First-principles data

Al2NiSr (R3m) was studied in vdW-DF-cx (remark: doubtful: it includes the strain energy of another functional's geometry), where its formation enthalpy equals -0.3 eV/atom.